Calculated properties

crystal; case; functional; remark; result
interstitial hydrogen in amorphous indium gallium zinc oxide (In:Ga:Zn = 2:3:1); mean over 3 sites with 2 Ga around the hydroxyl's O, Fermi level at the conduction band minimum, against ½H2; hybrid DFT (HSE06); "a learned potential made the glass; not checked against measurements"; formation energy (charge +1) -0.52 eV
cyclic adsorbate cyclo[CCCHCHCHCH] on a Mo(321) slab; -; RPBE//rev-vdW-DF2; the same calculation in rev-vdW-DF2 missed its lab check; formation energy (against CH4(g) and H2(g)) 6.81 eV
CH3CH2CH2 adsorbed on Sc/Si-terminated ScSi(010) (axes c < a < b); -; r2SCAN+rVV10//rev-vdW-DF2; "the same calculation in rev-vdW-DF2 missed its lab check; the program warned about an electronic state"; formation energy (against CH4(g) and H2(g)) 1.35 eV
an interstitial N2 molecule in amorphous In-Ga-Zn oxide (In:Ga:Zn = 1:1:2); at a site beside a void where it rests at charge 0 as an N2 molecule, with N bonded to no metal, and N bonded to Zn at 2.49 Å, Fermi level at the conduction band minimum, against N2 gas; HSE06 (relaxed in HSE06); "a learned potential made the glass; not checked against measurements; without dispersion; one site in one model"; formation energy (charge 0) 2.10 eV
O_i in low-density a-InGaZnO₄ (ρ = 5.24 g/cm³); site that forms a peroxide in charge state 0, with O–In bond lengths of 2.15 and 2.43 Å for one O and 2.15 and 2.23 Å for the other, EF at the CBM, referenced to ½O₂; DFT (r2SCAN); "a learned potential made the glass; not checked against measurements, and a related check on crystals missed; one site in one model; includes a lasting rearrangement of the glass"; formation energy (charge -2) -1.24 eV
Al(CH₃)Br on the Al-terminated (110) surface of Al₃Ti; -; RPBE//rev-vdW-DF2; the same calculation in rev-vdW-DF2 missed its lab check; formation energy (against Al(s), HBr(g), CH4(g) and H2(g)) -1.12 eV
near-interfacial H_i defect in an a-Al₂O₃/a-InGaZnO₄ stack; 0.5 Å from interface 1 in a-InGaZnO₄, bonded to 1 O for q = +1 and to 1 Ga + 1 Zn for q = -1, EF at the VBM of a-InGaZnO₄, relative to H₂ molecules; DFT (r2SCAN); "one site in one model; not checked against measurements"; "formation energy (charge +1) -2.78 eV; formation energy (charge 0) 2.24 eV; formation energy (charge -1) 3.17 eV"
Al(CH3CH(CH2)CH3) adsorbed on Al-terminated γ-TiAl(110); -; optB88-vdW//rev-vdW-DF2; the same calculation in rev-vdW-DF2 missed its lab check; formation energy (against Al(s), CH4(g) and H2(g)) 1.40 eV
N vacancy close to the Si(111)/Si₃N₄ interface; depth 2.9 Å in a-Si₃N₄ from interface 2, site with 3 Si bonds, Fermi level at the Si valence-band maximum, referenced to N₂ molecules; hybrid DFT (HSE06); "one site in one model; not checked against measurements"; "formation energy (charge +1) 2.35 eV; formation energy (charge 0) 3.60 eV"
SiF adsorbed on Co/Si-terminated CoSi(100); -; optB88-vdW//rev-vdW-DF2; the same calculation in rev-vdW-DF2 missed its lab check; formation energy (against HF(g), SiH4(g) and H2(g)) -1.43 eV
CH₂OH on the mixed aluminum/nickel-terminated NiAl (110) surface; -; optB88-vdW//rev-vdW-DF2; the same calculation in rev-vdW-DF2 missed its lab check; formation energy (against CH4(g), H2O(g) and H2(g)) 1.26 eV
interstitial oxygen in amorphous indium gallium zinc oxide (In:Ga:Zn = 1:3:2); peroxo site, q = 0 geometry: d(O–Ga) = 1.92 Å, d(O–Zn) = 2.12 Å, d(O′–Ga) = 1.89 Å, d(O′–Zn) = 2.00 Å, EF = EC, vs. ½O₂; hybrid DFT (HSE06); "a learned potential made the glass; not checked against measurements, and a related check on crystals missed; one site in one model"; "formation energy (charge 0) 0.94 eV; formation energy (charge -2) -1.24 eV"
vacant O site near the boundary between non-crystalline HfO₂ and non-crystalline Al₂O₃; 4.1 Å into the a-HfO₂ layer from interface 2, bonded to 3 Hf, EF at EV(a-HfO₂), reference: O₂ molecules; DFT (r2SCAN); "one site in one model; a lower structure may be missing; not checked against measurements"; formation energy (charge +2) -1.48 eV
Al(CH₃)F adsorbed on the W(110) surface; -; optB88-vdW//rev-vdW-DF2; "the same calculation in rev-vdW-DF2 missed its lab check; some starts fell apart, so it may be short-lived"; formation energy (against Al(s), CH4(g), HF(g) and H2(g)) -2.39 eV
Hf(N(CH3)2) adsorbed on Si-terminated HfSi(210) (axes b < c < a); -; RPBE//rev-vdW-DF2; the same calculation in rev-vdW-DF2 missed its lab check; formation energy (against Hf(s), CH4(g), NH3(g) and H2(g)) 2.58 eV
O vacancy near the interface between amorphous HfO₂ and monolayer WS₂, HfO₂ on top; 3.2 Å from interface 1 on the amorphous HfO₂ side, site bound to 3 Hf, Fermi energy at the valence band edge of the WS₂ monolayer, chemical potential from molecular O₂; HISS; "one site in one model; not checked against measurements"; "formation energy (charge +1) 3.72 eV; formation energy (charge 0) 6.55 eV"
CH₂CNCH on the mixed aluminum/iridium-terminated IrAl (110) surface; -; rev-vdW-DF2; this method missed its lab check; formation energy (against CH4(g), NH3(g) and H2(g)) 4.13 eV
SiH₃ on Ni/Si-terminated NiSi(111) with preadsorbed Cp (1.3 nm⁻²); supercell area of 1.54 nm²; optB88-vdW//rev-vdW-DF2; the same calculation in rev-vdW-DF2 missed its lab check on clean surfaces; formation energy (against SiH4(g) and H2(g)) -0.94 eV
SiH₃SiHSiH₃/C54-TiSi₂(131) (Si/Ti-terminated, axis convention a < b < c); -; optB88-vdW//rev-vdW-DF2; the same calculation in rev-vdW-DF2 missed its lab check; formation energy (against SiH4(g) and H2(g)) -2.11 eV
Al vacancy in the (111) surface of fcc Al; non-reconstructed surface; DFT (PBEsol); not checked against measurements; formation energy (against the bulk) 0.64 eV
Ir(C2H4) adsorbed on Si-terminated IrSi(011) (axes b < a < c); -; r2SCAN+rVV10//rev-vdW-DF2; the same calculation in rev-vdW-DF2 missed its lab check; formation energy (against Ir(s), CH4(g) and H2(g)) 1.86 eV
F interstitial in amorphous In-Ga-O (In:Ga = 2:1); site of a twofold-coordinated fluoride anion at charge -1, F–Ga and F–In distances of 1.98 and 2.30 Å respectively, Fermi energy at the conduction band edge, with respect to ½F₂; DD-PBE0; "a learned potential made the glass; not checked against measurements; one site in one model"; formation energy (charge -1) -3.28 eV
CH₂CHCH on the Si-terminated (111) surface of CoSi₂; -; rev-vdW-DF2; this method missed its lab check; formation energy (against CH4(g) and H2(g)) 2.75 eV
adsorbed Ta(HCl)N species on the N-terminated (101̄1) facet of ε-phase TaN; -; rev-vdW-DF2; "this method missed its lab check; some starts fell apart, so it may be short-lived"; formation energy (against Ta(s), HCl(g), NH3(g) and H2(g)) -0.94 eV